A pair made of a Ga-on-As antisite and Cu replacing Ga in gallium arsenide GaAs (charge -2, atom: As with 1 Cu at 2.33 Å and 3 Ga at 2.43 to 2.45 Å, 2.3 Å from the defect) was studied in HSE06 ΔSCF on r2SCAN geometries (remark: such values missed their lab check; one k-point can split like atoms by about 0.3 eV), where its As 3d core-level binding energy shift from the defect-free crystal equals -0.81 eV.
the V_GaH_2 complex near the Al2O3/GaN(0001) interface (0.8 Å into the GaN from interface 1, the Ga face, (0001), of GaN against Al2O3) was studied in HSE (remark: one site in one model; includes a wider rearrangement of the stack; not checked against measurements), where its binding energy (positive if bound) relative to 2 separate atoms of interstitial H 5.1 Å into the GaN (Fermi level at the CBM of GaN) equals 6.12 eV.
Within harmonic transition-state theory on optB88-vdW//rev-vdW-DF2, H2* dissociation to 2 H* on PF3/Mo(110) at a coverage of 3.6 PF3/nm² (1.12 nm² cell) (remark: the same calculation in rev-vdW-DF2 missed its lab check on clean surfaces' barriers) is found to have a log₁₀(k_−1/s⁻¹), reverse step, per site with θ = 1 for each reacting adsorbate, T = 300 °C of 5.3.
Y diffusion via vacancies in titanium carbide TiC [Fm-3m] (on Ti's site, paired with a vacancy of Ti) was studied in r²SCAN (remark: this method missed its lab check; an upper bound; a lower path may be missing), where its Q at fixed vacancy concentration equals 4.43 eV.
Within r2SCAN+rVV10, a gain peak (mostly the O-H stretch of OH bonded to Mg and Si) in the infrared difference spectrum (after less before, reacting groups only, field normal to the surface, 20 cm-1 line width) of the step O-SiMe3* + MgCp2 → O-Mg(C5H5)* + Si(C5H5)Me3 (earlier: SiMe3(NMe2) binds at O-H and loses NMe2 as HNMe2) on SiO2(101) (α-cristobalite, 4.9 single silanols/nm²) (1.6 nm² cell) (remark: not checked against measurements; the product may have lower forms) is found to have an IR intensity gained per cell (single-line equivalent at equal height) of 32 km/mol.
A pair made of Y replacing Al and O replacing N in aluminum nitride AlN (charge 0, spin 1/2, about C1 symmetry, nucleus: N with 4 Al at 1.86 to 1.91 Å, 1.91 Å from the atom with the most spin) was studied in DD-PBE0 on HSE06 geometries (remark: this charge is never the stable one), where its ¹⁴N Fermi contact hyperfine constant equals 42.9 MHz, its ¹⁴N anisotropic hyperfine constant b (A∥ = a + 2b) equals 2.57 MHz, its ¹⁴N nuclear quadrupole coupling constant equals -0.25 MHz and its local spin population from Voronoi analysis equals 0.076 electrons.
C on Si's site next to Mg on Si's site in 4H-SiC [P63mc] (4H polytype, charge +1, spin 3/2, on the hexagonal site of Si and the quasi-cubic site of Si, about Cs symmetry, nucleus: Si with 4 C at 1.87 to 1.88 Å, 1.87 Å from the atom with the most spin) was studied in r2SCAN on HSE06 geometries (remark: the isotropic part lacks core polarization), where its isotropic ²⁹Si hyperfine parameter A_iso equals 10.5 MHz and its b(²⁹Si) (A∥ = a + 2b) equals 0.21 MHz.
Within HSE, Ru replacing Ga in gallium phosphide GaP (charge -1, spin 1, about C3v symmetry, nucleus: P with 1 Ru at 2.27 Å and 3 Ga at 2.36 to 2.37 Å, 2.27 Å from the atom with the most spin) (remark: the ground state is unsure; the isotropic part lacks core polarization) is found to have a smallest-magnitude principal value of the ³¹P hyperfine tensor of -35.7 MHz, a ³¹P principal hyperfine coupling constant (intermediate in magnitude) of -35.7 MHz and a largest-magnitude eigenvalue of A(³¹P) of -47.5 MHz.
Within HSE06 ΔSCF on r2SCAN+rVV10 geometries, a surface O atom (bonded to 2 Al, and to Sb of the adsorbate; accepting an H bond from O; level with the adsorbate-free surface's top heavy atom) beside the adsorbed product of the step O-H* + Sb(OEt)3 → O-Sb(OEt)2* + EtOH on hydroxylated α-Al2O3 (0001) facet with bridge-bonded OH at a surface concentration of 15.3/nm² (coverage 0.73 per nm²) (remark: its lab check passed, but had no case like this; the product may have lower forms; less sure, as electrons probably drifted into a level that the hole pulls down) is found to have an E_B(O 1s) (adsorbate-free surface E_vac = 0, calibrated to one experimental line) of 534.38 eV and an O 1s chemical shift referenced to the substrate's own O 1s line of 0.22 eV.
diffusion of the interstitial N in bulk Al3Sc was studied in r2SCAN+rVV10 (remark: the same calculation in r2SCAN missed its lab check), where its diffusion barrier equals 1.09 eV.
interstitial H in the near-interface region of a pseudomorphic Al0.25Ga0.75As/GaAs(001) heterostructure (5.7 Å into the GaAs from interface 1, bonded to 1 As + 1 Ga at charge +1, bonded to 1 Ga at charge -1) was studied in HSE (remark: one site in one model; a metastable level; this method missed its lab check), where its position of the vertical +1 → 0 level above the top of the valence band of GaAs equals 1.48 eV, its E_rel (q: +1 → 0, after the vertical transition) equals 0.24 eV, its position of the vertical 0 → +1 level above the top of the valence band of GaAs equals 0.88 eV, its E_rel (q: 0 → +1, after the vertical transition) equals 0.36 eV and its 1D configuration coordinate offset ΔQ, charge states +1/0 equals 2.9 amu^½ Å.
Within r2SCAN with half a core hole, a hydroxyl's O at interstitial H (charge +1) in amorphous InGaZnO4 generated with a cooling rate of 3 K/ps (remark: such values missed their lab check; a learned potential made the glass; some sites include a lasting rearrangement of the glass) is found to have a shift of the intensity-weighted mean energy of the oxygen K-edge absorption from the same atom's defect-free value, averaged across 33 sites of 1.41 eV, a change in centroid energy of an atom's O K-edge absorption on introducing the defect, lowest of 33 sites of 0.91 eV, an O K-edge XAS center-of-mass shift relative to the same atom with no defect (top of the range over 33 sites) of 1.90 eV, a 1σ spread in the O K-edge centroid shift across 33 sites of 0.26 eV, an O K-edge XANES centre-of-gravity shift relative to the defect-free host at the same atom, averaged over the 3 sites coordinated by 2 In of 1.50 eV and an O K-edge absorption centroid shift relative to the same atom without the defect, averaged over the 5 sites coordinated by 2 In and 1 Zn of 1.30 eV.
La on Zr's site next to N on O's site in monoclinic ZrO2 [P21/c] (charge +1, spin 1/2, on the O site with 3 Zr at a mean 2.09 Å, about C1 symmetry, nucleus: La with 6 O at 2.24 to 2.44 Å and 1 N at 2.94 Å, part of the defect, 2.94 Å from the atom with the most spin) was studied in PBEsol on HSE06 geometries, where its local spin population from Voronoi analysis equals 0.001 electrons.
Within r2SCAN+rVV10, a 4-atom Fe cluster on bare wurtzite ZnO(10-10) (lowest form found, unreacted with the surface) (remark: this method missed its lab check; the flat form isn't level) is found to have a per-atom dissociation energy of the supported cluster into isolated adatoms of 0.59 eV, a per-atom energy with the bulk metal as zero of 1.66 eV and a per-atom atomization energy of the supported cluster, to free atoms and the bare surface of 3.22 eV.
Within LC-ωPBE-D3(BJ)/SMD//B3LYP-D4, the cleavage of the Ga–O bond by H2SO4 in water for the Ga(OH)2(H2O)-OGa(OH)2(H2O) cluster model of Ga2O3 (3 further explicit waters, etchant at 1 mol/L, its parts already together, a path on which the metal first binds the new group) (remark: this method missed its lab check; the metal has fewer neighbors than in many solids, so may react far more easily than its film; the metal may hold too few waters; ωB97M-V's barriers on metals are below measured ones; forms with a further bridge, which can be much lower, were left out) is found to have a largest free energy barrier at 25 °C measured from the reactants or any preceding minimum of 52.2 kJ/mol and a log₁₀(k_TST/s⁻¹) per bond (25 °C, [preassociated etchant] = 1 M) of 3.6.
Within HSE06 on r2SCAN geometries, an O atom (bonded to 3 In at 2.08 to 2.15 Å) in a-In-Zn-O (cation ratio In:Zn = 1:1) (defect-free, quenched sample 6) (remark: such values missed their lab check; a learned potential made the glass) is found to have a ¹⁷O quadrupole coupling constant (C_Q) of 5.76 MHz.